InGaZnO4 (amorphous, low density, 5.53 g/cm³), Ga atom (neighbours O at 1.82, 1.82 and 1.87 Å; nearest metal In at 2.97 Å; 1.96 Å from the defect) with the most spin in its sphere at an O vacancy (charge +1; the missing O was bonded to 2 In and 1 Ga; nearest metals In at 2.0 Å, Ga at 2.0 Å, In at 2.7 Å, Ga at 2.9 Å and Zn at 3.3 Å) by HSE06 on r2SCAN geometries (remark: not checked against measurements; a learned potential made the glass; this method's Ga and In couplings were 30 to 70% too small in two measured radicals; the isotropic part lacks core polarization; this form is never the stable one in HSE06) -> ⁶⁹Ga Fermi-contact hyperfine constant 883 MHz, smallest-magnitude ⁶⁹Ga A-tensor principal value 827 MHz, intermediate-magnitude principal value of the ⁶⁹Ga hyperfine tensor 829 MHz, principal value of A(⁶⁹Ga) with the largest magnitude 995 MHz
amorphous Ga2O3, Ga atom (neighbours O at 1.89, 1.94, 1.99 and 2.04 Å; nearest metal Ga at 2.94 Å; 2.64 Å from the defect) with the most spin in its sphere at an O vacancy holding one H (charge 0; as H on metal; the missing O was bonded to 3 Ga; nearest metals Ga at 1.8 Å, Ga at 2.0 Å, Ga at 2.6 Å, Ga at 2.7 Å and Ga at 3.0 Å) by HSE06 on r2SCAN geometries (remark: not checked against measurements; a learned potential made the glass; it may ionize in a larger cell; this method's Ga and In couplings were 30 to 70% too small in two measured radicals; the isotropic part lacks core polarization; this form is never the stable one in HSE06) -> ⁶⁹Ga Fermi-contact hyperfine constant 2914 MHz, smallest-magnitude ⁶⁹Ga A-tensor principal value 2864 MHz, intermediate-magnitude principal value of the ⁶⁹Ga hyperfine tensor 2868 MHz, principal value of A(⁶⁹Ga) with the largest magnitude 3010 MHz